{"compound": "unpassivated clean GaSb(110) surface", "system": "reaction Zn(CH3)2(g) → ZnCH3* + CH3* (dissociative adsorption; ZnCH3 goes to the Sb atom and CH3 to the Ga atom) at two bonded surface atoms (bare Ga and bare Sb), surface cell area 1.58 nm²", "method": "r2SCAN+rVV10", "Zn-Sb bond length of the newly formed bond in the product [Å]": 2.53, "C-Ga bond length of the newly formed bond in the product [Å]": 1.97}